At the r²SCAN+rVV10 on r²SCAN geometries level, decohesion at a (111) layer of rhenium atoms substituting for cobalt in CoSi2 (cobalt disilicide) (space group Fm-3m, #225) (fluorite prototype, 2.05 Re/nm² or 1 per 4 primitive cells in the plane, uncharged cell, cleavage between planes with d = 1.53 Å, Si outermost on both fracture surfaces) (remark: not checked against measurements) shows a change in the relaxed work of separation per Re atom (its segregation energy from the crystal to the new surface, negative if it embrittles) of -0.69 eV, a relative change in the relaxed work of separation (from the pure crystal's) of -5.9 % and a relaxed work of separation (both faces together) of 3.61 J/m².